Simulation summary

Q: What does HSE give for a defect pair of the Hf vacancy and a W atom occupying a Hf lattice site in HfZrO4 in Pc (polar orthorhombic phase, Hf and Zr in alternate (001) planes, charge -1, spin 1/2, about C1 symmetry, nucleus: Zr with 7 O at 2.01 to 2.28 Å, 2.15 Å from the atom with the most spin) (remark: this charge is never the stable one)?
A: The quadrupole coupling eQVzz/h of ⁹¹Zr is -18.1 MHz, the field-gradient asymmetry η is 0.67, the net spin on the atom (in its Voronoi cell) is -0.011 electrons, the net s spin on the atom (in its PAW sphere) is -0.003 electrons and the net d spin on the atom (in its PAW sphere) is -0.008 electrons.

Q: What does PBEsol on HSE06 geometries give for La on Zr's site next to a vacancy of O in monoclinic ZrO2 in P21/c (charge -2, spin 1/2, on the O site with 3 Zr at a mean 2.09 Å, about C1 symmetry, nucleus: Zr with 6 O at 2.05 to 2.35 Å, 3.31 Å from the atom with the most spin) (remark: not checked against measurements; the sign means little, as η is near 1)?
A: The quadrupole coupling eQVzz/h of ⁹¹Zr is 31.2 MHz.

Q: What does r2SCAN on HSE06 geometries give for a defect pair of a Zr atom occupying an Al lattice site and an Y atom occupying an Al lattice site in 2H-AlN (charge 0, spin 1/2, about Cs symmetry, nucleus: Zr with 5 N at 2.05 to 2.72 Å, part of the defect and with the most spin) (remark: not checked against measurements; the sign means little, as η is near 1)?
A: The quadrupole coupling eQVzz/h of ⁹¹Zr is 11.9 MHz.

Q: What does PBEsol on HSE06 geometries give for a La atom occupying a Zr lattice site in zircon-type ZrSiO4 (charge +1, spin 1, about C1 symmetry, nucleus: Zr with 8 O at 2.05 to 2.31 Å, 2.11 Å from the atom with the most spin) (remark: the defect's images may have set the spin's place)?
A: The quadrupole coupling eQVzz/h of ⁹¹Zr is -27.5 MHz and the net spin on the atom (in its Voronoi cell) is -0.010 electrons.

Task: estimate the DD-PBE0 on HSE06 geometries result for a defect pair of a Zr atom occupying a Hf lattice site and a La atom occupying a Hf lattice site in HfO2 in Pca2_1 (charge 0, spin 1/2, about C1 symmetry, nucleus: Zr with 7 O at 1.98 to 2.31 Å, part of the defect, 3.69 Å from the atom with the most spin) (remark: a lower, rearranged state exists; the electron may be partly the host's own).
Answer: quadrupole coupling eQVzz/h of ⁹¹Zr 30.1 MHz and net spin on the atom (in its Voronoi cell) 0.000 electrons